Simulation summary

Within r²SCAN, an O-on-N substitution (ON) in CdZrN₂ [No. 166] (on 1 of 14 sublattice sites) (remark: doubtful: it includes the strain energy of another functional's geometry) is found to have an energy of substitution of -2.02 eV.

An Ag-on-Pb substitution (AgPb) in La₄Pb₃ [No. 220] (on 1 of 12 sublattice sites) was studied in PBEsol, where its energy of substitution equals 1.68 eV.

An Al-on-Si substitution (AlSi) (site 4 of 4) in SnSi₄C₅ [No. 160] (on 1 of 16 sublattice sites) was studied in PET-MAD-S 1.6 (machine-learned potential), where its energy of substitution equals 0.72 eV.

A W-on-Nb substitution (WNb) in Ti₂NbN₃ [No. 139] (on 1 of 5 sublattice sites) was studied in r²SCAN, where its energy of substitution equals 2.42 eV.

Within r²SCAN, N substituting for O (next to 2 Ta) in TaNbO5 [Pm] (1 in 20) (remark: doubtful: it includes the strain energy of another functional's geometry) is found to have an energy of substitution of 5.30 eV.

A vanadium-on-Ti substitution (site 2 of 2) in HfTi₂TaSi₈ [No. 6] (on 1 of 4 sublattice sites) was studied in PBEsol, where its energy of substitution equals 1.09 eV.

Within LDA, a Br-on-S substitution (BrS) in strontium disulfide [No. 140] (on 1 of 16 sublattice sites) (remark: doubtful: it includes the strain energy of another functional's geometry) is found to have an energy of substitution of 0.06 eV.

Within r2SCAN+D3(BJ), N substituting for O in alpha-SnO [P4/nmm] (1 in 16) is found to have an energy of substitution of 3.29 eV.

Within PBEsol, Sn substituting for Ga (site 2 of 2) in ScGa2AlO6 [R3] (1 in 8) is found to have an energy of substitution of 3.05 eV.

A N-on-O substitution (NO) (site 1 of 4) in Lu₂TaNbO₈ [No. 3] (on 1 of 16 sublattice sites) was studied in MACE-MPA-0 (machine-learned potential), where its energy of substitution equals 4.48 eV.

A P-on-Te substitution (PTe) (site 4 of 4) in SnGe₄SeTe₄ [No. 8] (on 1 of 12 sublattice sites) was studied in LDA (remark: doubtful: it includes the strain energy of another functional's geometry), where its energy of substitution equals 0.41 eV.

Within PBEsol, a Si-on-Al substitution (SiAl) in RuCuAl₂ [No. 123] (on 1 of 16 sublattice sites) is found to have an energy of substitution of 0.40 eV.

Ga substituting for Au in AuAg3 [P63/mmc] (1 in 6) was studied in PBEsol (remark: doubtful), where its energy of substitution equals 0.02 eV.

Within PBE, a Zn-on-In substitution (ZnIn) in CuAu-type copper indium diselenide (on 1 of 8 sublattice sites) (remark: doubtful) is found to have an energy of substitution of -0.03 eV.

Within optB88-vdW, an As-on-Ge substitution (AsGe) (next to 2 Ge and 2 Si) in SiGe [No. 119] ((001)-oriented, in-plane biaxial strain of -0.8%, 1 of 15 sites doped) (remark: doubtful: it includes the strain energy of another functional's geometry) is found to have an energy of substitution of 0.64 eV.

A Cd-on-Al substitution (CdAl) in CuAu-ordered AlGaAs₂ [No. 115] (on 1 of 8 sublattice sites) was studied in r²SCAN, where its energy of substitution equals 1.66 eV.

Within PBEsol, a Sb-on-S substitution (SbS) in Zn₂SSe [No. 160] (on 1 of 7 sublattice sites) is found to have an energy of substitution of 2.85 eV.

Within PET-OMAD-S (machine-learned potential), an Al-on-C substitution (AlC) (site 1 of 3) in C₃GeSi₆ [No. 8] (on 1 of 9 sublattice sites) is found to have an energy of substitution of 1.24 eV.

Sn substituting for Tl in Li3TlTe3 [Pm-3m] (1 in 4) was studied in PBEsol (remark: doubtful), where its energy of substitution equals -0.89 eV.

A Sn-on-Sb substitution (SnSb) in Al₂AsSb [No. 160] (on 1 of 7 sublattice sites) was studied in PET-OMAD-S (machine-learned potential), where its energy of substitution equals 1.15 eV.

A Br-on-S substitution (BrS) (site 2 of 2) in Hf₂SSeTe₂ [No. 8] (on 1 of 4 sublattice sites) was studied in MACE-MPA-0 (machine-learned potential) (remark: doubtful: it includes the strain energy of another functional's geometry), where its energy of substitution equals 0.41 eV.

A Sb-on-Hf substitution (SbHf) in Hf₂Sn₂S₇Te [No. 8] (on 1 of 4 sublattice sites) was studied in PET-MAD-S 1.6 (machine-learned potential), where its energy of substitution equals 4.49 eV.

A Si-on-P substitution (SiP) in Y₂PCl₃ [No. 123] (on 1 of 4 sublattice sites) was studied in PBE, where its energy of substitution equals 1.80 eV.

Within PBE, an As-on-Si substitution (AsSi) in Sn₃Ge₂Si [No. 156] (on 1 of 4 sublattice sites) is found to have an energy of substitution of -0.09 eV.

Within LDA, Au substituting for Cu (site 3 of 3) in η2-AlCu [C2/m] (1 in 15) is found to have an energy of substitution of -0.10 eV.

A Cl-on-Se substitution (ClSe) in Hf₂SeTe₃ [No. 156] (on 1 of 4 sublattice sites) was studied in PET-OMat-S (machine-learned potential) (remark: doubtful: it includes the strain energy of another functional's geometry), where its energy of substitution equals -0.72 eV.

Ge substituting for Al in LiRhAl2 [Fm-3m] (1 in 16) was studied in vdW-DF-cx (remark: doubtful: it includes the strain energy of another functional's geometry), where its energy of substitution equals 0.52 eV.

A Sb-on-Sn substitution (SbSn) in SnGe₂O₆ [No. 15] (on 1 of 4 sublattice sites) was studied in PBEsol, where its energy of substitution equals 1.74 eV.

Within PBEsol, a Br-on-Te substitution (BrTe) in Sc₆NiTe₂ [No. 157] (on 1 of 6 sublattice sites) is found to have an energy of substitution of 0.78 eV.

Within r2SCAN+D3(BJ)-ATM+SOC, a Na-on-K substitution (NaK) in K₂SbNbO₆ [No. 25] (on 1 of 8 sublattice sites) (remark: doubtful: it includes the strain energy of another functional's geometry) is found to have an energy of substitution of 0.31 eV.

Within PW91, a Ge-on-Al substitution (GeAl) in AlGaMgO₄ [No. 160] (on 1 of 4 sublattice sites) (remark: doubtful: it includes the strain energy of another functional's geometry) is found to have an energy of substitution of 4.34 eV.

Within LDA, a Pd-on-Zn substitution (PdZn) in Li₂CdZnP₂ [No. 160] (biaxial ε∥ = +2% in (0001) ({111} in cubic indices), 1/4 substitution) (remark: doubtful) is found to have an energy of substitution of 0.46 eV.